Calculated properties

Crystal, Space group, Case, Functional, Remark, Result, observed
TaMoS3Te, P3m1, "neutral V_Te, vs. pure elements, 24 atoms/cell", MACE-MPA-0 (machine-learned potential), doubtful: it includes the strain energy of another functional's geometry, formation energy 1.38 eV, -
GeSi2N4, Pm, "neutral V_Ge (site 1 of 2), 28-atom host supercell", DFT-PBEsol, -, maximum atom-resolved spin moment 0.314 μ_B, -
alpha-SnO, P4/nmm, -, PBE+D3(BJ), -, N(E) within ~0.4 eV of EF 0.046 states/eV per atom, -
alpha-quartz SiO2, -, "(0001) surface, 5.5 Å thick", PBE+D4, -, valence band maximum below the vacuum level 8.25 eV, SiO2 (amorphous): ionisation energy = 9.4 eV
GaN, Cmc21, "C substituting for N, under +1.5% of biaxial strain in the (11-20) plane, 1 in 16", DFT-PBEsol, doubtful: it includes the strain energy of another functional's geometry, substitution energy 3.70 eV, -
W5Mo2C7, Cm, "neutral V_C (site 6 of 7), 42-atom host supercell", r2SCAN+D3(BJ), -, N(E) within ~0.4 eV of EF 0.184 states/eV per atom, -
ordered GaSe0.5S0.5, R3m, "two-dimensional crystal, 1L", MACE-MPA-0 (machine-learned potential), doubtful: it includes the strain energy of another functional's geometry, heat of formation -0.62 eV atom⁻¹, -
LiBeAs, P4/nmm, "(001) surface, 18.2 Å film", PBE0@PBE, -, EA 1.45 eV, -
TaW2Si6, C2/m, "(1 0 0) surface, 4.0 Å thick", DFT-PBEsol, -, surface energy γ 2.34 J/m², -
Re2MoO9, Cmmm, "F_O (site 3 of 4), with 5.56% fluorine", DFT-PBEsol, -, unit cell dimension a 7.337 Å; lattice constant b 12.75 Å; unit-cell parameter c 3.804 Å; mean distance between the dopant and its 2 nearest neighbours 1.992 Å; per-atom volume change ΔV/V0 0.507 %, -
PbF4, I4/mmm, -, r2SCAN+D3(BJ), -, effective mass of electrons 0.66 m_0, -
TiSnO4, I-4m2, "(100) surface, 3.8 Å film", HSE03, -, theoretical bandgap 4.15 eV, -